Task: estimate the r2SCAN meta-GGA result for a normal Si-O bond close to the Si(001)/Si<sub>4</sub>O<sub>5</sub>N<sub>2</sub> interface (1.4 Å into the amorphous Si4O5N2 from interface 1, total charge 0, reaction: among the atoms of Si-O + H2, a step that breaks H-H and forms Si-H and O-H) (remark: one path at one site in one model; not checked against measurements).
Answer: energy of the initial state with respect to the neutral site plus free H<sub>2</sub> -0.03 eV

Q: What does r2SCAN meta-GGA give for a normal Ge-O bond close to the Ge(001)/Al<sub>2</sub>O<sub>3</sub> interface (0.1 Å into the amorphous Al2O3 from interface 1, the upper (001) face of Ge against Al2O3, total charge 0, reaction: Ge-O + H2 → Ge-H + H-O) (remark: one path at one site in one model; not checked against measurements)?
A: The energy of the initial state with respect to the neutral site plus free H<sub>2</sub> is 0.09 eV, the transition-state energy, E<sub>TS</sub>, with the bare neutral site and H<sub>2</sub> in the gas phase as the energy zero is 0.84 eV and the final-state energy, E<sub>FS</sub>, with the bare neutral site and H<sub>2</sub> in the gas phase as the energy zero is 0.27 eV.

Q: What does HSE06 hybrid DFT give for a regular Si-O bond near the interface of SiO<sub>2</sub> on the polar faces of GaN (1.4 Å into the amorphous SiO2 from interface 2, the N face, (000-1), of GaN against SiO2, total charge 0, reaction: Si-O + H2 → Si-H + H-O) (remark: one path at one site in one model; the bonds that change differ from those named; may include a change elsewhere in the stack; not checked against measurements)?
A: The energy of the initial state with respect to the neutral site plus free H<sub>2</sub> is 0.05 eV, the transition-state energy, E<sub>TS</sub>, with the bare neutral site and H<sub>2</sub> in the gas phase as the energy zero is 3.06 eV and the final-state energy, E<sub>FS</sub>, with the bare neutral site and H<sub>2</sub> in the gas phase as the energy zero is 1.62 eV.

Q: What does RPBE give for an O vacancy near the interface of SiO<sub>2</sub> on Si<sub>0.5</sub>Ge<sub>0.5</sub>(001) at the in-plane lattice constant of Si (2.0 Å into the amorphous SiO2 from interface 1, total charge 0, reaction: Si-Si + H2 → Si-H + H-Si) (remark: one path at one site in one model; may include a change elsewhere in the stack; not checked against measurements)?
A: The energy of the initial state with respect to the neutral site plus free H<sub>2</sub> is 0.59 eV, the transition-state energy, E<sub>TS</sub>, with the bare neutral site and H<sub>2</sub> in the gas phase as the energy zero is 2.49 eV and the final-state energy, E<sub>FS</sub>, with the bare neutral site and H<sub>2</sub> in the gas phase as the energy zero is 0.38 eV.

Task: estimate the HISS result for an O vacancy near the Al<sub>2</sub>O<sub>3</sub>/As-terminated In<sub>0.5</sub>Ga<sub>0.5</sub>As(001) interface (5.2 Å into the amorphous Al2O3 from interface 1, the upper As-terminated (001) face of In0.5Ga0.5As against Al2O3, total charge 0, reaction: the O vacancy + H2 → 2 H on its cations) (remark: one path at one site in one model; not checked against measurements).
Answer: energy of the initial state with respect to the neutral site plus free H<sub>2</sub> 0.57 eV, transition-state energy, E<sub>TS</sub>, with the bare neutral site and H<sub>2</sub> in the gas phase as the energy zero 1.00 eV and final-state energy, E<sub>FS</sub>, with the bare neutral site and H<sub>2</sub> in the gas phase as the energy zero -1.06 eV

Task: estimate the r2SCAN+rVV10 result for an O vacancy near the interface of SiO2 on the polar faces of Al0.25Ga0.75N (3.0 Å into the amorphous SiO2 from interface 1, the metal face, (0001), of Al0.25Ga0.75N against SiO2, total charge 0, reaction: Si-Si + H2 → Si-H + H-Si) (remark: one path at one site in one model; not checked against measurements).
Answer: energy of the initial state with respect to the neutral site plus free H<sub>2</sub> 0.56 eV, transition-state energy, E<sub>TS</sub>, with the bare neutral site and H<sub>2</sub> in the gas phase as the energy zero 1.12 eV and final-state energy, E<sub>FS</sub>, with the bare neutral site and H<sub>2</sub> in the gas phase as the energy zero -0.72 eV

Task: estimate the r2SCAN+rVV10 result for an O vacancy near the interface of orthorhombic Hf0.5Zr0.5O2(100) on amorphous Al2O3 (2.1 Å into the orthorhombic Hf0.5Zr0.5O2 from interface 1, total charge 0, reaction: among the atoms of the O vacancy + H2, a step that breaks Zr-H, Hf-H and Al-O and forms Zr-H, Hf-O and O-H) (remark: one path at one site in one model; not checked against measurements).
Answer: energy of the initial state with respect to the neutral site plus free H<sub>2</sub> -0.97 eV

Q: What does r2SCAN+rVV10 give for V_O near the amorphous-Al<sub>2</sub>O<sub>3</sub>/SnO(001) interface (2.7 Å into the SnO from interface 1, total charge 0, reaction: the O vacancy + H2 → 2 H on its cations) (remark: one path at one site in one model; not checked against measurements)?
A: The energy of the initial state with respect to the neutral site plus free H<sub>2</sub> is -0.06 eV, the transition-state energy, E<sub>TS</sub>, with the bare neutral site and H<sub>2</sub> in the gas phase as the energy zero is 1.00 eV and the final-state energy, E<sub>FS</sub>, with the bare neutral site and H<sub>2</sub> in the gas phase as the energy zero is 0.08 eV.